Simulation summary

crystal & symmetry & case & theory & remark & result \\
\hline
Sn3S4Se2 & C2/m & -4.5% uniaxial strain along [010] & HSE06+D3(BJ) & without LO-TO splitting & highest Γ-point phonon frequency 352 cm⁻¹ \\
SiSb2S4 & R-3m & - & r²SCAN+rVV10 & - & ρ 4.252 g/cm^3; average nearest-neighbour interatomic distance 2.638 Å; unit-cell parameter a 3.820 Å; lattice parameter c 37.07 Å; avg. 1NN shell distance (S site) 2.722 Å \\
Ge4As3PSe4 & P1 & - & r²SCAN+D3(BJ) & - & V/N 24.5 A^3/atom \\
Mo3TiS6Te2 & P3m1 & - & r²SCAN+D3(BJ) & - & frequency of the lowest Γ-point optical mode (negative values denote imaginary frequencies) 16.43 cm⁻¹ \\